Calculated properties

NbMo3WAl (Cm) by r2SCAN meta-GGA -> mean Mo–neighbor distance (8 nearest neighbors) 2.726 Å, mean Nb–neighbor distance (8 nearest neighbors) 2.786 Å
Fe6CrMo2Mn3 (Immm, no. 71) by DFT (PBEsol) -> mean Mo–neighbor distance (8 nearest neighbors) 2.491 Å